| compound | space group | case | method | remark | result |
|---|---|---|---|---|---|
| Mg-La-Cu compound Mg6LaCu2 | #123 | point defect Ca(Mg) (site 2 of 3), substitution level 1/24 | r2SCAN+SOC | doubtful: it includes the strain energy of another functional's geometry | energy of substitution 0.3 eV |
| ScPo (11-20) | #194 | 4.0 Å thick film | DFT (LDA) | - | γ_surf 0.7 J m⁻² |
| WMo2Se4Te2 | #8 | 2D slab, layer number N = 1 | r2SCAN+D3(BJ) | - | ⟨dNN⟩ 2.569 Å; thickness d from the bottommost to the topmost atom 3.556 Å; cell length a 3.384 Å; lattice parameter b 17.54 Å |
| H2Cu3O2F4 | #14 | point defect S(O), substitution level 1/8 | DFT-HSE06 | not the ground state; doubtful | calculated maximum gap around the Fermi energy 3.437 eV; calculated energy gap between occupied and unoccupied states 3.437 eV; net magnetic moment of the simulation cell (spin only) 10 Bohr magnetons; maximum spin magnetic moment on a single atom 0.801 Bohr magnetons |
| Sr2YCu3O6 (strontium yttrium copper oxide) | - | thin (101)-oriented layer, thickness t ≈ 11 Å (ordered-cell indices), Ag substitution at the outermost Cu sites | vdW-DF-C09 | - | electron work function 3.6 eV |
| PtGe2 (platinum germanide) | #58 | (110) face, 12.7 Å thick film | DFT-PBEsol | - | electronic density of states near the Fermi level (within about 0.4 eV) 0.346 states/eV per atom |
| H2P2ZrO6 | - | 2D slab | HISS | - | calculated maximum gap around the Fermi energy 7.109 eV; calculated energy gap between occupied and unoccupied states 7.109 eV |
| NiZnAs (nickel zinc arsenide) | #216 | point defect Pd(Ni), substitution level 1/8 | TM | - | energy of substitution 0.1 eV |
| Bi2S3O12 | #15 | point defect Ti(Bi), substitution level 1/4 | DFT-r2SCAN | - | net magnetic moment of the simulation cell (spin only) 1 Bohr magnetons |
| RbTiSe2 | C2/c | (001) surface, 11.0 Å film | DFT-HSE06 | - | γ_surf 0.6 J m⁻² |
| MnN (manganese nitride) | #87 | (110) face, 10.5 Å thick film | DFT (LDA) | - | electronic density of states near the Fermi level (within about 0.2 eV) 0.757 states/eV per atom |
| Ba2LaFeO6 (barium lanthanum iron oxide) | #225 | - | MS2 | not the ground state | maximum spin magnetic moment on a single atom 2.457 Bohr magnetons |
| SrS2O6 | #146 | 2D slab, 4-layer slab | DFT-PBEsol | doubtful: the cells may differ in a second way, such as a distortion that only some of them made, so their differences needn't come from the stated change | calculated energy gap 5.7 eV |
| TiNiCu2 | P21/m | (010) surface, 5.6 Å film | DFT-r2SCAN | - | electron work function 4.1 eV |
| Ga2AlBN4 | #111 | point defect In(B), substitution level 1/4 | PET-OMAD-S (machine-learned potential) | - | energy of substitution 1.5 eV |
| AlBAs2 | #160 | - | DFT-r2SCAN | - | formation energy per atom -0.1 eV/atom |